[PBEsol ΔSCF on r2SCAN+rVV10 geometries] dehydrated amorphous SiO2 with strained, exposed Si sites and 1.4 free OH/nm², N atom (bonded to 2 C and Sn; one of 2 alike) of intact adsorbed Sn(NMe2)4, coverage 0.69 per nm² (remark: its lab check passed, but had no case like this; one small patch, and a learned potential made the glass; the surface is metastable, as it has a lower form): core-level N 1s binding energy (from the vacuum level of the adsorbate-free surface, calibrated to one measured line) = 404.46 eV
[PBEsol on HSE06 geometries] monoclinic hafnia, pair made of Si at the Hf position and Sn at the Hf position, charge +1, spin 1/2, about C1 symmetry, nucleus: Hf with 7 O at 2.04 to 2.21 Å, 2.18 Å from the atom with the most spin: net spin on the atom (in its Voronoi cell) = -0.008 electrons